DFT results

According to PBEsol ΔSCF on r²SCAN+rVV10 geometries, a surface Ru atom (bonded to H, 6 Al and 4 Ru; level with the adsorbate-free surface's top heavy atom) beside intact adsorbed AlEt3 on bare RuAl(110) (coverage 1.00 per nm²) (remark: its lab check passed, but had no case like this) has an E_B(Ru 3d5/2) − E_B(substrate Ru 3d5/2) of -0.02 eV.